Simulation summary

According to a mean-field microkinetic model on rev-vdW-DF2 (worse than guessing on published processes), W deposition on an W(110) substrate by thermal ALD with sequential exposures to W(C6H6)2 and then N2O (doses: 10 Pa for 2 s then 100 Pa for 10 s, with 5 s purges) (remark: this model missed its lab check; the model has no sink for the precursor's carbon, so any that stays limits growth; saturation is unsure, as dense layers rebuild the surface; self-limited growth) has a net W growth per cycle (400 °C) of 2.8 atoms/nm².